With AM05, we obtain for HfSi2Ta2Ti (Fmm2) (remark: doubtful: it includes the strain energy of another functional's geometry) a formation energy referenced to the I4/mmm phases of TiTaSi and HfTaSi of 11.03 meV per atom.